Simulation summary

compound	system	functional	remark	lower bound of log10 of the TiN(100)-to-Al2O3 uptake-rate ratio at 150 °C	upper limit of log10 of the uptake rate on TiN(100) over that on Al2O3 at 150 °C
bare TiN(100) against amorphous Al2O3 terminated by 7.2 OH per nm²	initial uptake of bis(ethylbenzene)molybdenum after the inhibitor aniline (100 Pa; a full layer wherever it stays), partial pressure of the precursor: 10 Pa	transition-state theory on optB88-vdW//r2SCAN+rVV10 (no better than guessing on published processes)	r2SCAN+rVV10 missed its lab check on sticking probabilities; first steps on ideal surfaces, not a film's selectivity; one patch of a glass that a learned potential made; the limits are for a further step that takes 1 s or no time; the slab has a lower form; this approach missed its lab check on selectivity; uptake on TiN(100) may be too low	-46.7	-39.6